Calculated properties

RbTl3Pa2Se6 (C2/m) | r²SCAN+rVV10 | magnetization M 0.00 μ_B/atom
Rb2MgNp3O12 (R-3m) | r2SCAN | magnetization M 0.06 μ_B/atom
CrFeNi2 (P4/mmm) | r2SCAN | magnetization M 0.00 μ_B/atom
SrLaO2(O2) (Cm) | r2SCAN | magnetization M 0.17 μ_B/atom